Simulation summary

Crystal & Case & Functional & Remark & Result \\
\hline
silanol-terminated alpha-quartz SiO$_2$ (0001) surface, 9.7 OH nm⁻², all geminal & etch step (*O)2Si(OH)2 + HCl(g) + H2O(g) → (*O)2SiCl(OH) + H2O(g) + H2O(g) (HCl replacing OH, with H2O as the proton's relay), 1.44 nm² cell & RPBE//r2SCAN+rVV10 & not checked against measurements & ΔE$_r$ from isolated reactants to desorbed products 0.48 eV; reaction energy from the separated reactants to the adsorbed products, before desorption 0.38 eV; desorption energy of the two gaseous products together 0.10 eV \\
Zr adatom on Ti(0001) & - & transition-state theory on r2SCAN+rVV10 with PBEsol's prefactor & this method missed its lab check on barriers; only a scale, as the barrier is under 3 kT & jump rate per path along the easiest diffusion direction at 400 °C 6.6e+10 s⁻¹ \\